Calculated properties

| Crystal | Space group | Theory | Electronic DOS in a window of about ±0.4 eV centered on the Fermi energy [states/eV per atom] |
|---|---|---|---|
| Al1 Pd5 Y1 | P4/mmm | DFT-r2SCAN | 0.339 |